At the r2SCAN level, an In atom (neighbours O at 2.06, 2.08, 2.10, 2.18 and 2.18 Å; nearest metal Ga at 3.01 Å; 3.03 Å from the defect) at interstitial H (charge +1; as a hydroxyl; nearest metals In at 2.5 Å, In at 2.6 Å, In at 2.8 Å, Ga at 2.9 Å and In at 3.0 Å) in indium gallium oxide (amorphous, 2 In per 1 Ga) (remark: such values missed their lab check, which had only other elements; a learned potential made the glass; includes a lasting rearrangement of the glass) shows a quadrupole coupling C_Q of ¹¹⁵In of 337 MHz and a field-gradient asymmetry η of 0.32.
At the HSE06 on r2SCAN geometries level, an In atom (bonded to 6 O at 2.12 to 2.28 Å) in indium zinc oxide (amorphous, 5 In per 1 Zn) (sample 7, generated by quenching, no defect introduced) (remark: such values missed their lab check, which had only other elements; a learned potential made the glass) shows a quadrupole coupling C_Q of ¹¹⁵In of -155 MHz.
According to r2SCAN, an In atom (bonded to 6 O; 3.63 Å from the defect) at interstitial H (charge -1; as H on metal; nearest metals Zn at 2.0 Å, In at 2.0 Å, Zn at 2.0 Å, Zn at 2.3 Å and Zn at 3.1 Å) in indium zinc oxide (amorphous, 2 In per 1 Zn) (remark: such values missed their lab check, which had only other elements; a learned potential made the glass; it may ionize in a larger cell; usually not the lowest form at this charge) has a quadrupole coupling C_Q of ¹¹⁵In of -283 MHz and a field-gradient asymmetry η of 0.26.
According to LAK on r2SCAN geometries, an In atom (bonded to 6 O; 3.94 Å from the defect) at an O vacancy holding one H (charge +1; as H on metal; the missing O was bonded to 2 In and 2 Ga; nearest metals Ga at 1.9 Å, In at 2.3 Å, Ga at 2.4 Å, In at 2.5 Å and Ga at 3.4 Å) in indium gallium oxide (amorphous, 3 In per 1 Ga) (remark: such values missed their lab check, which had only other elements; a learned potential made the glass; the structure isn't a minimum in HSE06; includes a lasting rearrangement of the glass) has a quadrupole coupling C_Q of ¹¹⁵In of -248 MHz.
According to r2SCAN, an In atom (bonded to 6 O; 2.87 Å from the defect) at interstitial H (charge -1; as a hydroxyl; nearest metals Ga at 2.3 Å, Ga at 2.6 Å, Zn at 2.6 Å, Ga at 2.7 Å and In at 2.9 Å) in amorphous In-Ga-Zn-O (In:Ga:Zn = 3:2:1) (remark: such values missed their lab check, which had only other elements; a learned potential made the glass; it may ionize in a larger cell; metals trap two of the electrons, and in HSE06 such forms are almost never as stable as charge +1) has a quadrupole coupling C_Q of ¹¹⁵In of 154 MHz and a field-gradient asymmetry η of 0.84.